Computed values

## Sr2Cr2F10·H2O (Cmce)
r2SCAN+U results
calculated Eg^dir: 3.44 eV

## Ti2VC3 (P-3m1, trigonal)
r2SCAN results
rigidity modulus: 210 GPa
Young's modulus E: 506 GPa